We ran SCAN+rVV10 on monoclinic ScAl2BN4 (Pm) (remark: doubtful: the cell and its end members may not have kept one structure) and found that its ΔH_mix relative to ScAl3N4 (Pm) and ScB3N4 (Pm) is 165.8 meV/atom.